Q: What does DFT-PBEsol give for Cu substituting for Al (6-fold site) in δ-Al3Ni2 (1 in 18)?
A: The electronic density of states near the Fermi level (within about 0.4 eV) is 0.340 states/eV per atom.

Q: What does DFT-r2SCAN give for Os substituting for Fe in iron monosilicide (FeSi) [Pm-3m] (3.12% Os) (remark: doubtful)?
A: The electronic density of states near the Fermi level (within about 0.4 eV) is 0.393 states/eV per atom.

Task: estimate the DFT-PBEsol result for TiMo5Pt2 [P-4m2].
Answer: electronic density of states near the Fermi level (within about 0.4 eV) 1.024 states/eV per atom

Task: estimate the HISS result for neutral Fe on the Mn site (site 2 of 2) in Mn3FeNi12 [Cmmm] (32-atom cell).
Answer: electronic density of states near the Fermi level (within about 0.4 eV) 0.181 states/eV per atom, spin polarization near the Fermi level -2.28 %, total magnetization of the cell 46.02 Bohr magnetons and maximum atom-resolved spin moment 4.014 Bohr magnetons

Task: estimate the r2SCAN+rVV10 result for Sb substituting for Ge in iron digermanide (FeGe2) [I4/mcm] (1 in 16).
Answer: electronic density of states near the Fermi level (within about 0.4 eV) 0.413 states/eV per atom, spin polarization near the Fermi level -5.82 %, total magnetization of the cell 13.61 Bohr magnetons and maximum atom-resolved spin moment 2.006 Bohr magnetons

Q: What does DFT-r2SCAN give for D019 Fe3Ga [P63/mmc]?
A: The electronic density of states near the Fermi level (within about 0.4 eV) is 0.562 states/eV per atom, the spin polarization near the Fermi level is -41.09 % and the maximum atom-resolved spin moment is 2.494 Bohr magnetons.
In experiments on Fe3Ga (Fm-3m), the ordered moment is 1.5 μB (for Fe, 298 K, site A).

Task: estimate the DFT-PBEsol result for a neutral La vacancy (14-fold site) in La5Zn2Sn [I4/mcm] (32-atom cell).
Answer: electronic density of states near the Fermi level (within about 0.4 eV) 1.276 states/eV per atom

Q: What does DFT-r2SCAN give for ordered Hf0.75Ti0.25Se1.5Te0.5 [P2/m]?
A: The electronic density of states near the Fermi level (within about 0.4 eV) is 0.251 states/eV per atom.